DFT results

Within optB88-vdW, LuInTa2O8 (space group P2) is found to have an energy of formation of -3.1 eV per atom.
InScAl2O6 (space group P21/c) was studied in r2SCAN meta-GGA, where its energy of formation equals -2.9 eV per atom.
PZT 50/50 (space group I4mm) was studied in MACE-MPA-0 (machine-learned potential), where its energy of formation equals -2.5 eV per atom.
Within PBE+D3(BJ), Nb5W3Se8S8 (space group P1) is found to have an energy of formation of -0.9 eV per atom.
KLiTa2O6 (space group C2) was studied in r2SCAN meta-GGA (remark: doubtful: it includes the strain energy of another functional's geometry), where its energy of formation equals -2.9 eV per atom.
Within WC, LaSi2NbO8 (space group I-4m2) (remark: doubtful: it includes the strain energy of another functional's geometry) is found to have an energy of formation of -2.9 eV per atom.
GeSiO4 (space group P21) was studied in r2SCAN+D3(BJ) (remark: doubtful: it includes the strain energy of another functional's geometry), where its energy of formation equals -2.4 eV per atom.
Cd2Zn8Te3S3Se4 (space group Pm) was studied in PET-OMat-S (machine-learned potential), where its energy of formation equals -0.6 eV per atom.
fluorite-type cobalt disilicide (space group Fm-3m) was studied in DFT (PBE), where its energy of formation equals -0.5 eV per atom. Experimentally, it has a formation enthalpy of -24.6 kcal/mol, or -0.356 eV/atom (298 K).
Bi3Sb3Se4Te5 (space group Cm) was studied in PBE+D3(BJ), where its energy of formation equals -0.3 eV per atom.
Pb3C2Sn (space group C2221) was studied in PET-OMat-S (machine-learned potential), where its energy of formation equals 1.2 eV per atom.
A sheet of WSSe (space group Pm) (1 layer) was studied in r2SCAN+D3(BJ)-ATM, where its energy of formation equals -0.7 eV per atom.
Within MACE-MPA-0 (machine-learned potential), calcium copper oxychloride (space group I4/mmm) is found to have an energy of formation of -2.2 eV per atom.
MgSn2ZnO4 (space group Cmmm) was studied in r2SCAN+rVV10 (remark: doubtful: it includes the strain energy of another functional's geometry), where its energy of formation equals -1.4 eV per atom.
BiSb5Se3Te6 (space group Cm) was studied in DFT-LDA (remark: doubtful: it includes the strain energy of another functional's geometry), where its energy of formation equals -0.2 eV per atom.
Zn3CdO4 (space group P-43m) was studied in WC, where its energy of formation equals -1.4 eV per atom.
PtPdGe2 (space group Pmn21) was studied in DFT-LDA (remark: doubtful: it includes the strain energy of another functional's geometry), where its energy of formation equals -0.5 eV per atom.
Ta3Nb3C2N4 (space group C2) was studied in DFT (PBE), where its energy of formation equals -0.9 eV per atom.
Ge4Te3Se (space group R3m) was studied in DFT-LDA, where its energy of formation equals -0.1 eV per atom.
Within r2SCAN meta-GGA, SnGeS2Se2 (space group P21/m) (remark: doubtful: it includes the strain energy of another functional's geometry) is found to have an energy of formation of -0.3 eV per atom.
Within r2SCAN meta-GGA, corundum-type cobaltic oxide (remark: doubtful: it includes the strain energy of another functional's geometry) is found to have an energy of formation of -1.3 eV per atom.
cadmium chromium selenide spinel was studied in DFT (PBE) (remark: doubtful: it includes the strain energy of another functional's geometry), where its energy of formation equals -0.6 eV per atom.
Nb5S8 (space group C2/m) was studied in PBE+D3(BJ), where its energy of formation equals -1.3 eV per atom.
Within MACE-MPA-0 (machine-learned potential), GeBiSbTe4 (space group C2/m) (remark: doubtful: it includes the strain energy of another functional's geometry) is found to have an energy of formation of -0.2 eV per atom.